At the DFT-HSE06 level, interstitial Ge in diamond cubic Si (Fd-3m) (charge +1, spin 1/2, about C3v symmetry, nucleus: Si with 4 Si at 2.35 to 2.38 Å, 5.09 Å from the atom with the most spin) (remark: this charge is never the stable one; probably depends on the cell's size; rough, as it's sensitive to the k-mesh; the isotropic part lacks core polarization) shows a ²⁹Si principal hyperfine coupling constant (smallest in magnitude) of -21.5 MHz, a ²⁹Si A-tensor principal component of second-largest magnitude of -21.5 MHz and a ²⁹Si A-tensor eigenvalue of greatest magnitude of -31.8 MHz.